First-principles data

We ran DFT (r2SCAN) on LaZr2Ga2 (I4/mmm) and found that its plasma frequency is 3.89 eV, its rms Fermi velocity is 4.35 ×10⁵ m/s, its resistivity times mean free path is 15.3 ×10⁻¹⁶ Ω m², its lowest plasma frequency is 3.63 eV, its highest plasma frequency is 4.36 eV and its resistivity times mean free path along best axis is 12.8 ×10⁻¹⁶ Ω m².